Simulation summary

## MgZnO2 [Pmc21]
HSE06@PBE results
calculated E_gap: 3.73 eV
measured: Mg0.5Zn0.5O (alloy): band gap 4.5 eV (film, metastable solid solution)

## C1 Hf2 N1 [C2/m]
LDA results
volume: 11.6 Å³/atom